At the r2SCAN with HSE06 band edges level, a lanthanum-on-zirconium antisite defect (LaZr) in Zr2La2O7 (Fd-3m) shows a N_unpaired (q = +2) of 1, a N_unpaired (q = +1) of 0.00, a N_unpaired (q = 0) of 1, a N_unpaired (q = -1) of 0.00 and a N_unpaired (q = -2) of 1.

At the r2SCAN with HSE06 band edges level, N on O's site in rhombohedral LaGaO3 (R-3c) shows a N_unpaired (q = +3) of 0.00, a N_unpaired (q = +1) of 0.00, a N_unpaired (q = 0) of 1 and a N_unpaired (q = -1) of 0.00.

According to r2SCAN with HSE06 band edges, a substitutional chlorine impurity at the oxygen site (ClO) in monoclinic NbAlO4 (C2/m) (site 4i at 0.37 0 0.81) (remark: further charges may be stable) has a N_unpaired (q = +1) of 0.00 and a N_unpaired (q = 0) of 1.

According to r2SCAN with HSE06 band edges, a sulfur-on-fluorine antisite defect (SF) in CuBaSF (P4/nmm) (remark: further charges may be stable) has a N_unpaired (q = 0) of 1 and a N_unpaired (q = -1) of 0.00.